Simulation summary

GaYO3 (space group R-3, #148), R-3 ordering, 71% unlike pairs; PBE0 (remark: doubtful: it includes the strain energy of another functional's geometry); total energy with respect to the R32 configuration with 71% unlike-atom pairs: -49.05 meV atom⁻¹